Q: What does r2SCAN meta-GGA give for Ni2P3S (space group P-1)?
A: The static εr is 20.3.

Q: What does GGA-PBE give for orthorhombic magnesium osmium boride MgOsB4 (space group No. 65)?
A: The formation energy per atom is -0.14 eV per atom.

Task: estimate the r²SCAN+rVV10, from the optical spectrum result for monoclinic Ti6C3O4 (space group No. 12) (wavelength: 633, thickness: 10).
Answer: ωp,intra 4.45 eV

Q: What does phonons alone in PBEsol, at 300 K give for cubic nickel beryllium silicide Ni2BeSi (space group No. 225)?
A: The electron MFP at 300 K is 10.8 nm.

Q: What does DD-r²SCANH with spin-orbit coupling give for monoclinic lanthanum beryllium oxide La2BeO4 (space group No. 14)?
A: The calculated band gap is 6.39 eV.

Task: estimate the GGA-PBE result for tetragonal strontium platinum antimonide SrPt3Sb (space group No. 99).
Answer: volume per atom 21.7 Å^3/atom

Task: estimate the linear response in PBEsol result for Li3Ga2 (space group R-3m).
Answer: EPC constant λ 0.34

Task: estimate the optB86b-vdW result for tetragonal Ba4Sb4I3 (space group No. 139).
Answer: formation energy per atom -1.23 eV per atom

Task: estimate the at 0 K, r²SCAN result for Li2SiO3 (space group Cmc21).
Answer: largest component of the clamped Pockels tensor 2.14 pm/V, n³r^S in the optimum orientation 9.0 pm/V and maximum clamped n³r/ε (ε along the applied field) 1.24 pm/V

Q: What does r2SCAN meta-GGA give for L21 Cu2MnIn?
A: The formation energy per atom is -0.06 eV per atom.

Q: What does HSE06 hybrid DFT give for KSbTe2 (space group Fdd2)?
A: The calculated direct gap Eg^dir is 1.65 eV.

Task: estimate the r²SCAN+rVV10 result for orthorhombic PbBrF (lead fluorobromide) (space group No. 62).
Answer: magnetic moment 0.00 μB per atom

Q: What does HSE06 hybrid DFT give for CsLi2PbCl5 (space group P4/mmm)?
A: The calculated band gap is 4.40 eV.

Q: What does phonons alone in r²SCAN, at 300 K give for hexagonal indium niobium sulfide InNbS2 (space group No. 187)?
A: The electron MFP at 300 K is 5.4 nm.

Q: What does GGA-PBEsol give for rhombohedral manganese zirconium iodide MnZr6I12 (space group No. 148)?
A: The full-QHA αV/3 at 300 K (PBEsol) is 32.7 10⁻⁶/K, the PBEsol thermal expansion mode cancellation ratio −α_neg/α_pos at 300 K is 0.0 % and the PBEsol adiabatic pressure derivative of temperature (∂T/∂p)_S at 300 K is 17.0 K/GPa.

Task: estimate the GGA-PBEsol result for LiCaGa (space group Pnma).
Answer: D_calc 2.94 g/cm³ and Fermi-level density of states 0.55 per eV per atom